Computed values

[HSE06 ΔSCF] Ge(001)–HfO2 interface, Ge atom (bonded to 3 Ge at 2.51 to 2.61 Å; 0.0 Å from the defect's centre; 0.2 Å into the Ge from the interface) at a Ge dangling bond (backed by three Ge) (charge -1; 0.2 Å into the Ge from the interface) in a stack (remark: atoms' shifts narrowly missed their lab check; one small model of the interface): Ge 2p BE shift vs. the same atom without the defect = -0.92 eV